First-principles data

hybrid DFT (HSE06) gives TiMoGe (Pnma) a density of states within about 0.4 eV of the Fermi energy of 0.362 states/eV per atom. DFT-PBEsol gives NbMoAl6 (Cmmm) a density of states within about 0.4 eV of the Fermi energy of 0.359 states/eV per atom. DFT-PBEsol predicts that YNbSe<sub>4</sub> (C2/c) (+0.75% biaxial strain parallel to (100)) has a density of states within about 0.4 eV of the Fermi energy of 0.167 states/eV per atom, a strain-induced change in total energy of 0.836 meV atom⁻¹ and an average in-plane stress (tensile positive) of 0.852 GPa. optPBE-vdW gives Mo<sub>2</sub>IrNiSi<sub>2</sub> (F-43m) a density of states within about 0.4 eV of the Fermi energy of 0.971 states/eV per atom. WC predicts that Ni<sub>2</sub>SSe (I-4m2) has a density of states within about 0.4 eV of the Fermi energy of 0.767 states/eV per atom and a relative energy vs. P-4m2 ordering of 21.17 meV atom⁻¹. vdW-DF2 predicts that Mn<sub>2</sub>Ni<sub>5</sub>Si (Pbam) has a density of states within about 0.4 eV of the Fermi energy of 0.678 states/eV per atom, a spin polarization around the Fermi energy of -20.42 % and a largest on-site spin moment of 3.305 μ_B. DFT (r2SCAN) predicts that Pd4CuAgSn2 (P4/nmm) (at 8 GPa) has a density of states within about 0.4 eV of the Fermi energy of 0.362 states/eV per atom. SOGGA gives PdNi6Au3Sn2 (P-3m1) a density of states within about 0.4 eV of the Fermi energy of 0.816 states/eV per atom. hybrid DFT (HSE06) predicts that FeSn<sub>5</sub> (I4/mcm) has a density of states within about 0.4 eV of the Fermi energy of 0.436 states/eV per atom, a spin polarization around the Fermi energy of -1.53 % and a largest on-site spin moment of 3.314 μ_B. HSEsol predicts that La<sub>2</sub>BiTe (Cmme) has a density of states within about 0.4 eV of the Fermi energy of 0.408 states/eV per atom. DFT (LDA) gives Ag<sub>3</sub>Te<sub>6</sub>BrCl<sub>2</sub> (P1) (remark: doubtful: the average over energy may be far from the value at the Fermi level itself, and can even change the other way) a density of states within about 0.4 eV of the Fermi energy of 0.250 states/eV per atom. hybrid DFT (HSE06) predicts that VNi (Pmma) has a density of states within about 0.4 eV of the Fermi energy of 0.591 states/eV per atom. DFT (r2SCAN) predicts that GeSi<sub>12</sub>C (R3m) (+1.5% biaxial strain parallel to (0001), zero out-of-plane strain) has a density of states within about 0.4 eV of the Fermi energy of 0.043 states/eV per atom, a strain-induced change in total energy of 6.286 meV atom⁻¹ and an average in-plane stress (tensile positive) of 3.460 GPa. SOGGA11 predicts that Zr2Ni2GeSb (I-42d) has a density of states within about 0.4 eV of the Fermi energy of 0.407 states/eV per atom. DFT (LDA) predicts that manganese distannide (I4/mcm) has a density of states within about 0.4 eV of the Fermi energy of 0.663 states/eV per atom, a spin polarization around the Fermi energy of -22.42 %, a largest on-site spin moment of 1.974 μ_B, a MAE per atom (> 0 for easy axis) of -0.104 meV atom⁻¹, a MAE per unit volume (positive for easy-axis anisotropy) of -0.923 MJ/m³ and an orbital magnetic moment of the most magnetic element of 0.039 μ_B. In the lab, MnSn2 (I4/mcm) shows an ordered moment of 2.33 μB (for Mn). GAM predicts that Hf<sub>6</sub>AlGa<sub>2</sub>N<sub>3</sub> (C2/m) has a density of states within about 0.4 eV of the Fermi energy of 0.357 states/eV per atom.